Computed values

Formula  Symmetry  Functional  Remark  Result
CaCdSe2 (122)  Pmn21  r2SCAN+rVV10  -  surface energy 0.51 J/m2
Zr8O3N  C2/m  DFT-r2SCAN  -  bulk modulus 171 GPa
InGeTe3  P-31m  r2SCAN+rVV10  -  lattice thermal conductivity in its best direction at 300 K by the Boltzmann equation in r2SCAN 2.24 W/(m K)
Li3ScO3  R-3  Boltzmann equation in r2SCAN  -  share of the lattice thermal conductivity that is tunnelling between modes at 300 K by the Boltzmann equation in r2SCAN 8.46 %; ratio of the best direction's lattice thermal conductivity to the worst's at 300 K by the Boltzmann equation in r2SCAN 1.29; lattice thermal conductivity in its worst direction at 300 K by the Boltzmann equation in r2SCAN 6.51 W/(m K); mean width of the phonons, as a share of their frequency, at 300 K by the Boltzmann equation in r2SCAN 2.45 %; mean lattice thermal conductivity in r2SCAN at 300 K 7.78 W/(m K)
Fe6Si2B  P-62m  DFT-r2SCAN  -  volume 10.7 Å³/atom
SrSiN2  P21/c  DFT-r2SCAN  -  shear modulus 39 GPa; Young's modulus 104 GPa
HfWSi  Pnma  DFT-r2SCAN  -  width of the hyperbolic range of photon energy 0.00 eV; chroma C* 0.0; lightness L* 76.2; redness a* 0.00; yellowness b* 0.0; least plasma energy over polarisations 2.83 eV
Ba3Ca3Sb2N2 (10-10)  P63/mmc  r2SCAN+rVV10  may be polar  surface energy 0.81 J/m2